Task: estimate the HSE06 on r²SCAN geometries result for an O atom (bonded to 1 In and 2 Ga; 3.20 Å from the defect) at interstitial H (charge -1; as H on metal; nearest metals Ga at 1.5 Å, In at 3.0 Å, Ga at 3.2 Å, Ga at 3.4 Å and Ga at 3.5 Å) in amorphous InGaZnO4 of low density (4.75 g/cm³) (remark: such values missed their lab check; a learned potential made the glass; usually not the lowest form at this charge).
Answer: C_Q (e²qQ/h) of ¹⁷O 5.21 MHz